{"compound": "HfNb3O6", "space_group": "R-3, #148", "method": "r2SCAN", "volume [Å³ per atom]": 14.0}
{"compound": "Cr2S3", "space_group": "P-31c, #163", "method": "r2SCAN", "volume [Å³ per atom]": 17.3}
{"compound": "Ag3SbF12", "space_group": "P-1", "method": "r2SCAN", "volume [Å³ per atom]": 14.7}
{"compound": "AlVSbO6", "space_group": "P42nm, #102", "method": "r²SCAN+U", "volume [Å³ per atom]": 10.1}
{"compound": "Sm2SnS5", "space_group": "Pbam", "method": "r2SCAN", "volume [Å³ per atom]": 21.6}
{"compound": "Ti2P", "space_group": "P-62m, #189", "method": "r2SCAN", "volume [Å³ per atom]": 14.7}
{"compound": "AgBS2", "space_group": "C2/c, #15", "method": "r²SCAN+rVV10", "volume [Å³ per atom]": 18.4}